{"formula": "ZnCoIr₂", "sg": "R3m, No. 160", "xc": "BEEF-vdW", "DOS near EF (about ±0.2 eV) [states/eV per atom]": 0.851, "Fermi velocity averaged over the Fermi surface [10⁵ m/s]": 3.428, "spin polarization near the Fermi level [%]": -25.34, "maximum site-projected spin moment [Bohr magnetons]": 1.739}
{"formula": "ZrCaP₂", "sg": "R3m, No. 160", "case": "(112̄0) surface plane, 3.8 Å thick", "xc": "r2SCAN+SOC", "VBM depth below vacuum [eV]": 4.59}
{"formula": "Al₄ZnMgO₈", "sg": "R3m, No. 160", "case": "F_O defect (next to 2 Al, 1 Mg and 1 Zn), 1 in every 16 substituted", "xc": "HSE", "theoretical largest eigenvalue gap in the neighborhood of the Fermi level [eV]": 4.509, "theoretical energy of the lowest unoccupied state relative to the highest occupied state [eV]": 0.000}
{"formula": "ZnCsI₃", "sg": "C2/m, No. 12", "xc": "HSE", "theoretical minimum vertical band gap [eV]": 4.270}